DFT results

With r²SCAN+rVV10, we obtain for the reaction AlMe2(OiPr) → AlMe(OiPr)* + Me* (dissociative adsorption) on clean buckled-dimer Ge(100)-p(2×2) (1.28 nm² cell) an Al-Ge bond length of the newly formed bond in the product of 2.46 Å and a C-Ge bond length of the newly formed bond in the product of 1.97 Å.